{"compound": "GeNb2O6", "space_group": "C2/c", "system": "Na on Ge's site", "method": "r²SCAN, against HSE06's band edges", "defect donor level below the conduction band edge [eV]": 1.94, "acceptor level above the VBM [eV]": 0.79, "trap depth of the deepest defect level, relative to the nearest band edge [eV]": 0.79, "photon energy ħω_max at the maximum of the defect emission band [eV]": 1.18, "classical barrier for nonradiative carrier capture [eV]": 0.41}
{"compound": "AgMg₂GaTe₄", "space_group": "I4̄2m", "system": "calcium dopant on a gallium site", "method": "r²SCAN+rVV10, against HSE06's band edges", "defect donor level below the conduction band edge [eV]": 1.76, "acceptor level above the VBM [eV]": 0.42, "trap depth of the deepest defect level, relative to the nearest band edge [eV]": 0.42}
{"compound": "Ag₂HgSnS₄", "space_group": "Pmn2₁", "system": "interstitial nitrogen atom", "method": "r²SCAN+rVV10, against HSE06's band edges", "defect donor level below the conduction band edge [eV]": 0.65, "trap depth of the deepest defect level, relative to the nearest band edge [eV]": 0.38}
{"compound": "SrY₂O₄ (strontium yttrate)", "space_group": "Pnma", "system": "sodium dopant on a strontium site", "method": "r²SCAN, against HSE06's band edges", "defect donor level below the conduction band edge [eV]": 4.75, "acceptor level above the VBM [eV]": 0.72, "trap depth of the deepest defect level, relative to the nearest band edge [eV]": 0.72}
{"compound": "Si₁₉Te₈", "space_group": "R3c", "system": "titanium dopant on a silicon site", "method": "r²SCAN, against HSE06's band edges", "defect donor level below the conduction band edge [eV]": 0.89, "acceptor level above the VBM [eV]": 1.18, "trap depth of the deepest defect level, relative to the nearest band edge [eV]": 0.52}
{"compound": "Cu₂HgSnTe₄", "space_group": "I4̄2m", "system": "interstitial hydrogen atom", "method": "a hydrogen-like model (on r²SCAN's band mass)", "remark": "a hydrogen-like estimate", "defect donor level below the conduction band edge [eV]": 0.01, "trap depth of the deepest defect level, relative to the nearest band edge [eV]": 0.01}
{"compound": "K₃TcN₃", "space_group": "P2₁/c", "system": "interstitial hydrogen atom", "method": "r²SCAN, against HSE06's band edges", "defect donor level below the conduction band edge [eV]": 1.15, "trap depth of the deepest defect level, relative to the nearest band edge [eV]": 1.15, "acceptor level above the VBM [eV]": 1.43}
{"compound": "La3Al5O12", "space_group": "Ia-3d", "system": "interstitial N", "method": "r²SCAN, against HSE06's band edges", "defect donor level below the conduction band edge [eV]": 3.38, "acceptor level above the VBM [eV]": 2.94, "trap depth of the deepest defect level, relative to the nearest band edge [eV]": 2.26}